DFT results

ordered Ga₀.₂₅Al₀.₇₅N [Pm] | a calculation of effective masses (r²SCAN on HSE06's structure, without spin-orbit coupling) | VB1–VB2 splitting at the VBM: 0.01 eV
In₄MnZnS₈ [Cm] | r²SCAN+rVV10 with independent particles and HSE06's gap, where absorption reaches 1 per μm (remark: by direct transitions alone, 0.90 eV above the indirect gap) | absorption onset (α = 1 μm⁻¹): 2.55 eV
delafossite LuAgO2 [R-3m] | r²SCANh | E_form: -2.49 eV/atom
ZnCd₂Te₂Se [Cmc2₁] | r²SCAN+rVV10 | κ_lat along the a axis at room temperature from the phonon Boltzmann equation in r2SCAN: 3.29 W/(m·K) | b-axis lattice thermal conductivity at room temperature from the Boltzmann transport equation with r2SCAN: 3.48 W/(m·K) | phonon thermal conductivity along the c axis at room temperature from r2SCAN Boltzmann transport calculations: 3.76 W/(m·K) | Λ_50 at room temperature (phonon BTE, r2SCAN): 147.3 nm | Tr(κ_L)/3 of the isotopically pure material at room temperature (BTE, r2SCAN functional): 3.54 W/(m·K) | four-phonon contribution to the total scattering rate of heat-carrying phonons at room temperature (BTE, r2SCAN): 20.3 %